{"formula": "single Ni adatom at a close-packed step on vicinal Ta(110)", "xc": "r²SCAN+rVV10", "remark": "this method missed its lab check on barriers; the slab's magnetism may be an artefact", "hopping activation energy along the base of the step [eV]": 0.512}